DFT results

We ran r2SCAN on CaIr$_{4}$In$_{2}$Ge$_{4}$ [I$\bar{4}$2m] and found that its avg. Bader vol. (Ca) is 14.3 Å3, its avg. Bader vol. (Ir) is 22.1 Å3, its avg. Bader vol. (In) is 19.1 Å3 and its avg. Bader vol. (Ge) is 16.9 Å3. When Y$_{5}$MgIn$_{4}$ [P4/mmm] is calculated with r2SCAN, the hyperbolic spectral bandwidth Δ(ħω) is 0.00 eV and the average interband contribution to Im(ε) in the 800–2500 nm range is 31. When Ca3Mg8Zn3 [Immm] is calculated with r2SCAN, the avg. Bader vol. (Ca) is 16.8 Å3, the avg. Bader vol. (Mg) is 21.7 Å3 and the avg. Bader vol. (Zn) is 38.6 Å3. We ran r2SCAN on Hf$_{2}$Rh$_{4}$Pd$_{2}$B [I4/mmm] and found that its shear elastic modulus is 91.2 GPa, its Young's modulus E is 241 GPa, its Poisson's ratio σ is 0.32, its theoretical density is 12.7 g cm⁻³, its bulk modulus (K) is 228 GPa and its Ranganathan–Ostoja-Starzewski anisotropy index is 0.16.